{"formula": "LaTcO₅", "sg": "P4/nmm, no. 129", "xc": "HSE06", "calculated Eg [eV]": 3.10}
{"formula": "Na2GeS3", "sg": "Aea2", "xc": "r2SCAN", "energy separation to the next conduction band at the CBM [eV]": 0.41, "closest approach in energy of the top valence band to the next lower band around the VBM [eV]": 0.08, "lowest hole effective mass in any crystal direction [m_0]": 0.46, "maximum eigenvalue of the hole effective-mass tensor [m_0]": 4.24, "splitting between the spin-up and spin-down valence band maxima [eV]": 0.00, "energy separation to the next band at the valence band maximum [eV]": 0.31}
{"formula": "TlSbO₂", "sg": "C2/c, no. 15", "xc": "r2SCAN", "bulk elastic modulus [GPa]": 18}
{"formula": "K₃CuSn₂Si₂", "sg": "Pmmn, no. 59", "xc": "HSE06", "atomic volume [Å³/atom]": 31.8}
{"formula": "WB₂S₄", "sg": "P3m1, no. 156", "case": "temperature: 300", "xc": "r2SCAN+rVV10", "average lattice thermal conductivity κL at 300 K without isotope scattering (Boltzmann transport equation, r2SCAN) [W m-1 K-1]": 159.59, "four-phonon scattering fraction for heat-carrying modes at 300 K from the Boltzmann transport equation with r2SCAN [%]": 3.0, "phonon mean free path at 50% cumulative lattice thermal conductivity at 300 K (BTE, r2SCAN) [nm]": 260.8}
{"formula": "zinc metaborate", "sg": "I4̄, no. 82", "xc": "DD-r2SCANH with spin-orbit coupling", "smallest vertical gap relative to the band gap Eg, both from DD-r2SCANH [eV]": 0.35}
{"formula": "Ba₄ZnGaN₄", "sg": "C2/m, no. 12", "case": "(1 1 2̄)-oriented surface", "xc": "r2SCAN+rVV10", "E_surf [J m⁻²]": 0.56}
{"formula": "CsAu3", "sg": "R-3m", "xc": "r2SCAN, for the best-conducting or the mean polarisation", "remark": "above a zero of ε1 at 4.59 eV that is too damped to count", "lowest plasmon energy for the electric field along the most conductive direction or averaged over directions [eV]": 5.94}